Q: What does r2SCAN ΔSCF on r2SCAN+rVV10 geometries give for an N atom (bonded to H and 2 C, and to Si of the surface) of intact adsorbed HNMe2 on bare Si(100), with buckled dimers (p(2×2)) (coverage 0.85 per nm²) (remark: not checked against measurements)?
A: The core-level N 1s binding-energy shift (relative to N bonded to H and 2 C in gaseous HNMe2) is 1.50 eV, the initial-state part of the N 1s shift (relative to N bonded to H and 2 C in gaseous HNMe2) is 4.08 eV and the final-state (screening) part of the N 1s shift (relative to N bonded to H and 2 C in gaseous HNMe2) is -2.58 eV.

Q: What does transition-state theory on rev-vdW-DF2//r2SCAN+rVV10 give for H2O adsorbed on a full inhibitor layer of butanethiol (bound by BuSH + OH* → C4H9S* + H2O; 3.3 per nm²) on OH-terminated amorphous HfO2 (6.7 OH nm⁻²) (1.19 nm² surface unit cell, gas-phase pressure of 10 Pa) (remark: r2SCAN+rVV10 missed its lab check on layers' densities and losses; one patch of a glass that a learned potential made)?
A: The log10(equilibrium coverage) of the molecularly adsorbed species at 250 °C, as a fraction of sites and with reactions neglected is -7.3.

Task: estimate the ωB97M-V//ωB97X-D3(BJ) result for gaseous ZrCl3(O2CH) (name: trichloro(formato)zirconium).
Answer: energy change of the cation on relaxation from the neutral geometry -0.99 eV and change in anion energy upon geometry optimization from the neutral structure -0.46 eV

Q: What does HSE06 (relaxed in HSE06) give for the O-site N dopant in a-InGaZnO4 (O site originally coordinated by Ga (1.81 Å), Zn (2.00 Å) and In (2.10 Å), EF at the CBM, referenced to ½N2 and ½O2) (remark: a learned potential made the glass; not checked against measurements, and a related check on crystals missed; one site in one model)?
A: The formation energy at charge +1 is 5.56 eV, the formation energy at charge 0 is 4.84 eV and the formation energy at charge -1 is 4.04 eV.

Q: What does HSE give for a single vacancy in diamond-cubic germanium in #227 (total magnetization (μB): 1 for q = -1, 2 for q = -2, metastable minimum for q = -1) (remark: the spin is unsure; less sure for a partly filled level; depends on the cell's size; such values missed their lab check)?
A: The reorganization energy in charge state -1, from the optimized geometry of charge state -2 is 0.02 eV, the Huang–Rhys factor in charge state -1, starting from the geometry of charge state -2 is 1.7, the effective mode energy in charge state -1, one-dimensional -1/-2 configuration coordinate is 12 meV, the reorganization energy in charge state -2, from the optimized geometry of charge state -1 is 0.02 eV, the Huang–Rhys factor in charge state -2, starting from the geometry of charge state -1 is 1.8 and the effective mode energy in charge state -2, one-dimensional -1/-2 configuration coordinate is 12 meV.

Q: What does harmonic transition-state theory on r2SCAN+rVV10//rev-vdW-DF2 give for the reaction CH3N* → CH2N* + H* on Si-terminated C54-TiSi2(111) (remark: the same calculation in rev-vdW-DF2 missed its lab check on barriers)?
A: The 200 °C forward rate constant, log10(k/s⁻¹) is 1.5, the 300 °C forward rate constant, log10(k/s⁻¹) is 3.4, the 400 °C forward rate constant, log10(k/s⁻¹) is 4.8 and the log10 kb (s⁻¹ per site, unit coverages) at 300 °C is 8.7.

Task: estimate the a collision-limit estimate on ωB97M(2)//PBE0-D3(BJ) with Lindemann falloff result for the gas-phase reaction MoOBr4 → MoBr4 + O (remark: not checked against measurements).
Answer: log10(k_max / s⁻¹) at 300 °C in 100 Pa N2, with k_max an upper bound on the rate constant -26.0

Q: What does B2GP-PLYP-D3(BJ)//ωB97X-D3(BJ) give for gas-phase negative ion formation via e⁻ + MoCl6 → MoCl5 + Cl⁻ (remark: not checked against measurements)?
A: The 0 K thermochemical limit for the reaction is -1.90 eV.

Task: estimate the LAK ΔSCF on r2SCAN geometries result for an O atom (neighbours Zn at 1.98 Å (which has 5 O), In at 2.13 Å (4 O), In at 2.16 Å (6 O), In at 2.22 Å (6 O); 2.96 Å from the defect) at an O vacancy (charge 0; the missing O was bonded to 2 In, 1 Ga and 1 Zn; nearest metals Ga at 1.3 Å, In at 2.0 Å, In at 2.4 Å, Zn at 2.5 Å and In at 3.5 Å) in amorphous In-Ga-Zn oxide (In:Ga:Zn = 4:1:1) (remark: not checked against measurements; a learned potential made the glass).
Answer: ΔEB(O 1s) with respect to the pristine-film O average 0.05 eV

Task: estimate the PBE0-D3(BJ) result for gaseous [CaEt2]2.
Answer: magnitude of the dipole moment 8.08 D, highest occupied molecular orbital (HOMO) energy -4.29 eV, calculated E_gap (HOMO-LUMO) 2.96 eV, ZPE correction to the electronic energy 655.9 kJ/mol, standard absolute molar entropy, 298 K 590 J/(mol K) and harmonic wavenumber of the strongest infrared band 2892 cm-1

Task: estimate the r2SCAN+rVV10//rev-vdW-DF2 result for the reaction SiCl2OC(CH3)(CHC(CH3)(O))* → SiClOC(CH3)(CHC(CH3)(O))* + Cl* on Ru/Si-terminated CsCl-type RuSi(110) (remark: the same calculation in rev-vdW-DF2 missed its lab check; the saddle has no imaginary mode on a rigid slab).
Answer: ETS − EIS, with the adsorbed reactant as initial state 0.73 eV

Task: estimate the r2SCAN+rVV10//rev-vdW-DF2 result for the reaction 1/2 [RhCl3]2(g) + 3/2 HCHO(g) → Rh(s) + 3/2 CO(g) + 3 HCl(g) (remark: this method missed its lab check, putting depositions too far uphill).
Answer: electronic contribution to the reaction energy -0.94 eV, ΔG_rxn (200 °C, each gas at 1 bar) -2.70 eV, ΔG_rxn (300 °C, each gas at 1 bar) -3.01 eV and ΔG_rxn (400 °C, each gas at 1 bar) -3.32 eV

Task: estimate the HSE result for Al at an interstitial site in 4H-silicon carbide in #186 (remark: this charge state isn't settled).
Answer: shortest Al–C separation, defect charge +3 1.88 Å, shortest Al–C separation, defect charge +2 1.88 Å and shortest Al–C separation, defect charge +1 1.83 Å

Q: What does HSE give for S on O's site in bixbyite In2O3 in Ia-3 (charge +3, spin 1/2, about C1 symmetry, nucleus: O with 4 In at 2.20 to 2.26 Å, 2.78 Å from the atom with the most spin) (remark: this charge is never the stable one)?
A: The local p-channel spin population (PAW-sphere projection) is 0.115 electrons.

Task: estimate the GGA-PBEsol result for Zn at the Σ7 (321)[-111] symmetric tilt grain boundary in bcc Mo (one solute atom per 0.93 nm²) (remark: only its sign in r2SCAN was checked against measurements).
Answer: change in ideal work of separation per segregant atom, Rice-Wang thermodynamic model, segregant at its most favourable site on either fracture surface (negative if embrittling) -0.75 eV

Task: estimate the HSE result for a F atom occupying an O lattice site in theta-alumina (charge 0, spin 1/2, on the O site with 3 Al at a mean 1.79 Å, about Cs symmetry, nucleus: Al with 1 F at 1.81 Å and 5 O at 1.82 to 2.00 Å, 3.51 Å from the atom with the most spin) (remark: this charge is never the stable one; the isotropic part lacks core polarization).
Answer: smallest-magnitude principal component of A(²⁷Al) 37.5 MHz, principal ²⁷Al hyperfine coupling of second-largest magnitude 37.6 MHz and largest-magnitude principal component of A(²⁷Al) 44.6 MHz

Q: What does transition-state theory on r2SCAN+rVV10 give for the reaction Si-N + H2S → Si-SH + H-N of one molecule with one Si-N bond in amorphous Si44N62H26 (a model of SiN:H at 20 at.% H concentration) (at one 1.79 Å bond picked for a low transition state, for a low product and as typical, with the attacked Si bonded to 1 H and 3 N, and the leaving N to 1 H and 2 Si at angles of 109° and 136° to the bond) (remark: not checked against measurements; the glass is a bond-switching model; may be several orders of magnitude too high; includes a lasting rearrangement of the glass; no tunnelling or back reaction)?
A: The base-10 logarithm of the per-bond reaction rate in s⁻¹ under equilibrium with the gas phase (p = 1 bar, T = 25 °C) is 1.8.

Q: What does r²SCAN give for lanthanum- and germanium-doped Pca2_1 Hf0.5Zr0.5O2 with the two dopants on 12.5% and 6.25% of the cation sites respectively and 3.12% of the O sites vacant for charge compensation (no applied stress, one quasirandom Hf13Zr13La4Ge2O62 supercell, single-domain homogeneous reversal, Pbcm-mediated, O crossing from one side of the cation planes to the other) (remark: not checked against measurements; includes an atom's hop to another site)?
A: The ferroelectric switching energy barrier is 197.2 meV per formula unit, the end-point energy difference of the switching path (final minus initial) at fixed dopant arrangement is 31.8 meV per formula unit and the c-axis spontaneous polarization, half the polarization change on switching is 76.2 μC cm⁻².

Task: estimate the r2SCAN+rVV10 result for PH3 adsorbate on clean α-quartz SiO2(0001), siloxane-terminated (associative (non-dissociative) adsorption at 0.70 nm⁻²).
Answer: nearest nonbonded approach of adsorbate P to surface O 3.22 Å and largest adsorption-induced change in P-H bond length -0.002 Å

Task: estimate the RPBE result for Cl occupying Si sites at the coincidence-lattice interface of tetragonal MoSi2(110) against Ti-terminated TiN(111) (1 solute per 0.71 nm², 4:9 surface unit cell match, twist angle 0.1°, TiN strain 0.9% and 0.6%) (remark: not checked against measurements; an idealized interface, with no sites tried inside the TiN).
Answer: solute binding energy at the most stable site relative to a substitutional site in bulk MoSi2, negative if bound -1.43 eV

Task: estimate the transition-state theory on r2SCAN+rVV10 result for the reaction N-H* + Si3H8 → N-SiH2(SiH3)* + SiH4 on amorphous Si3N4 with 4.3 NH2 and 4.3 NH per nm² (1.16 nm² cell, gas at 10 Pa) (remark: this method missed its lab check on sticking probabilities; its edge-sharing tetrahedra may be unusually reactive; one patch of a glass that a learned potential made; other bonds change too; the saddle may be that of another motion; the slab has a lower form).
Answer: log10 of the net rate per site in s⁻¹ at 150 °C, ignoring competing reactions -8.5, log10 of the net rate per site in s⁻¹ at 250 °C, ignoring competing reactions -7.0, log10 of the net rate per site in s⁻¹ at 350 °C, ignoring competing reactions -5.9 and log10 of the net rate per site in s⁻¹ at 450 °C, ignoring competing reactions -5.1

Task: estimate the r2SCAN on r2SCAN+rVV10 geometries result for a Cl atom (bonded to 3 W of the surface; one of 3 alike) of reacted Si2Cl6 (split into ClSi (on W), Cl2Si (on W) and 3 × Cl (on W)) on adsorbate-free W (110) facet (coverage = 0.88/nm2) (remark: other products may be lower).
Answer: initial-state Bader charge of Cl (no core hole) -0.61 e, Bader charge of Cl with the core hole (hole charge included) -0.11 e, screening electrons gained by the adsorbate with the core hole (Bader count, which overstates charge transfer) 0.59 and range (max − min) of Cl 2p3/2 shifts over like atoms in the initial-state approximation 0.16 eV

Task: estimate the r²SCAN result for wurtzite AlN co-doped with Ga (16.7% of cation sites) and Lu (16.7% of cation sites) (fully relaxed, single Al32Ga8Lu8N48 SQS).
Answer: c-axis longitudinal acoustic velocity with piezoelectric stiffening 7.83 km s⁻¹

Task: estimate the transition-state theory on r2SCAN+rVV10 result for one Ar atom in a-SiBCN (8 at.% H, Si28B24N54C8H10 supercell) (at the bottleneck of one simulation cell, in a ring of 8 Si, 3 B and 11 N atoms, centered 1.98 Å from the nearest atom of the unperturbed glass, shortest contact Ar–H 2.27 Å) (remark: not checked against measurements; the glass is a bond-switching model; may hold only below about 10^5 Pa; uncertain by an order of magnitude or more; a real film may be far more permeable).
Answer: decimal logarithm of the permeability P (mol m⁻¹ s⁻¹ Pa⁻¹) of that simulation cell in the dilute-gas limit at 25 °C -40.2

Task: estimate the ωB97M-V//ωB97X-D3(BJ) result for the gas-phase ion-pair formation e⁻ + SnMe(NH2)3 → Sn(NH2)3⁺ + CH3⁻ + e⁻ (remark: not checked against measurements; a structure keeps a stray imaginary mode).
Answer: 0 K thermochemical limit for the reaction 9.32 eV

Task: estimate the rev-vdW-DF2 result for the elementary step TiCl2* → TiCl* + Cl* at the N/Ti-terminated (100) surface of TiN (remark: the saddle has no imaginary mode on a rigid slab).
Answer: stretched Ti-Cl bond length in the TS geometry (bond breaking) 4.03 Å, net Bader charge of the adsorbate at the transition state -0.36 e and zero-point vibrational energy correction to the forward reaction barrier -0.02 eV

Task: estimate the r2SCAN on HSE06 geometries result for a F atom occupying an O lattice site in monoclinic zirconia (charge state 0, total spin 1/2, O site with CN = 3 (avg. O–Zr 2.09 Å), point group ≈ C1).
Answer: net unpaired spin on all fluorine atoms combined 0.01 electrons, net unpaired spin on all oxygen atoms combined 0.29 electrons and net unpaired spin on all zirconium atoms combined 0.70 electrons

Q: What does ωB97M-V//ωB97X-D3(BJ) give for gaseous TaMeCl3 (name: trichloro(methyl)tantalum) (remark: not checked against measurements; a ground state's spin is unsure)?
A: The adiabatic electron affinity (EA_a) is 1.47 eV and the anion VDE is 1.88 eV.

Q: What does PBEsol + dilute-defect thermodynamics with r2SCAN vibrations give for a vacancy on the Zr sublattice in Al3Zr (zirconium trialuminide) in #139 (D0_23 structure) (remark: the same calculation in r2SCAN missed its lab check on diffusion in compounds)?
A: The log10 of the equilibrium defect site fraction (per lattice site) at 400 °C, on-stoichiometry is -11.5, the log10 of the equilibrium defect site fraction (per lattice site) at 400 °C, 0.2 at.% Al excess is -3.9 and the log10 of the equilibrium defect site fraction (per lattice site) at 400 °C, 0.2 at.% Zr excess is -18.1.

Q: What does rev-vdW-DF2 give for S adatom on free-standing monolayer GaS (remark: the same atoms are lower as another defect; not checked against measurements)?
A: The binding energy of the free neutral atom to the sheet (positive if bound) is 1.73 eV.

Q: What does HSE06-D3(BJ) on r2SCAN+rVV10 geometries give for a single NO molecule on freestanding monolayer h-BN with a pore formed by removing one N atom and its three neighbors and replacing the 6 edge atoms with O (remark: r2SCAN+rVV10 missed its lab check on the few such cases measured; a lower site may be missing; partly strain, at r2SCAN+rVV10's lattice constant)?
A: The barrier to pass through the sheet from its deepest physisorption well is 0.76 eV.

Task: estimate the optB88-vdW//rev-vdW-DF2 result for the H-transfer step from adsorbed CH3CH2CH3 to the Cu(111) surface, CH3CH2CH3* → CH3CH2CH2* + H* (remark: not checked against measurements).
Answer: reaction energy at infinite separation of the adsorbed species 1.04 eV